[HSE06 (relaxed in HSE06)] one H atom captured in an O vacancy in a-InGaZnO_x (In:Ga:Zn = 3:1:2), mean of the values at the individual sites (remark: a learned potential made the glass; not checked against measurements; the RPA puts such levels lower in energy; leaves out sites that trap nothing, so probably too deep for the whole film; some of its traps are shallow in r2SCAN, and may ionise in a larger cell): charge-state transition level (1-/1+) under the CBM = -0.92 eV
[binary-encounter-Bethe (BEB) theory on Hartree-Fock orbitals with an ωB97M-V threshold] gaseous Ti(OMe)4(OH2), name: aquatetramethoxotitanium (remark: not checked against measurements; Hartree-Fock's electronic state may differ from DFT's): electron-impact ionization rate constant (Maxwellian EEDF, Te = 2 eV) = 2.9e-16 m³/s, electron-impact ionization rate constant (Maxwellian EEDF, Te = 3 eV) = 2.8e-15 m³/s, electron-impact ionization rate constant (Maxwellian EEDF, Te = 5 eV) = 2.1e-14 m³/s, electron-impact ionization rate constant (Maxwellian EEDF, Te = 10 eV) = 1.3e-13 m³/s
[HSE06 (partly with r2SCAN force constants) + T-matrix and Boltzmann transport] rutile SnO2 (P42/mnm, tetragonal), substitutional Ta on the Sn site, N_defect = 1e20 cm^-3, charge state +1, free-carrier scattering omitted (remark: the same calculation in r2SCAN missed its lab check on dopants that give free carriers; the defect's scattering is probably a little low): mode-averaged phonon-defect scattering rate at ν = 1.5 THz = 0.74 ns⁻¹, mode-averaged phonon-defect scattering rate at ν = 2 THz = 6.0 ns⁻¹, mode-averaged phonon-defect scattering rate at ν = 3 THz = 62 ns⁻¹, mode-averaged phonon-defect scattering rate at ν = 4 THz = 42 ns⁻¹, mode-averaged phonon-defect scattering rate at ν = 6 THz = 28 ns⁻¹, mode-averaged phonon-defect scattering rate at ν = 8 THz = 60 ns⁻¹
[transition-state theory on HSE06-D3(BJ)//r2SCAN+rVV10] amorphous WO3 slab with a surface OH density of 4.1 per nm², modeling the native oxide on tungsten, reaction O-H* + HfCp(OMe)3 → O-Hf(C5H5)(OMe)2* + MeOH (HfCp(OMe)3 = (cyclopentadienyl)trimethoxohafnium), supercell area 1.46 nm², p_gas = 10 Pa (remark: r2SCAN+rVV10 missed its lab check on sticking probabilities; an upper limit; no saddle was found; one patch of a glass that a learned potential made): log10 of the reaction probability at 250 °C = 0.0